First-principles data

When tetragonal Ca2LaAgF8 in I4/mmm is calculated with r2SCAN+rVV10 (remark: without LO-TO splitting), the maximum zone-center phonon frequency (no LO-TO splitting) is 426 1/cm.
When monoclinic ZrO2 in C2/m is calculated with G₀W₀@r2SCAN (with r2SCAN's spin-orbit coupling added), the calculated E_g^dir (G0W0+SOC) is 6.99 eV and the calculated ΔE_g (direct minus fundamental, SOC-corrected G0W0) is 0.25 eV.